DFT (PBEsol) gives Ca2MgAl2Se6 [P1] (remark: doubtful: the cell and its end members may not have kept one structure) a ΔE_mix vs. R3 Mg3Al2Se6 and R3 Ca3Al2Se6 of 28.31 meV/atom.